Calculated properties

Au2 Ga1 Mn1 [Fm-3m, #225], (110) surface plane, thickness t = 8.9 Å
functional: r2SCAN meta-GGA
net magnetic moment μ: 1.12 Bohr magnetons per atom

Co4PdNi [Amm2], (010) surface, 7.6 Å film
functional: HSE06 hybrid DFT
net magnetic moment μ: 1.52 Bohr magnetons per atom

Sc2Co3Cu3Au [Cm]
functional: DFT (PBEsol)
net magnetic moment μ: 0.35 Bohr magnetons per atom

O4 Ti1 V1 [P21/m, #11], (010) surface plane, thickness t = 11.0 Å
functional: HSE06 hybrid DFT
net magnetic moment μ: 0.17 Bohr magnetons per atom

Fe1 Mn4 Ni4 Pt1 [P4/m, #83], (110) surface plane, thickness t = 18.8 Å
functional: HSE06 hybrid DFT
remark: doubtful: the cells may differ in a second way, such as a distortion that only some of them made, so their differences needn't come from the stated change
net magnetic moment μ: 2.35 Bohr magnetons per atom

Co3PtPd2 [C2/m], (100) surface, 10.9 Å film
functional: r2SCAN meta-GGA
net magnetic moment μ: 1.17 Bohr magnetons per atom

Ni2 Sb2 Sm1 [P4/nmm, #129]
functional: HSE06 hybrid DFT
remark: not the ground state
net magnetic moment μ: 1.26 Bohr magnetons per atom

orthorhombic CuGeO3 [Pmma]
functional: PBEsol+SOC
net magnetic moment μ: 0.19 Bohr magnetons per atom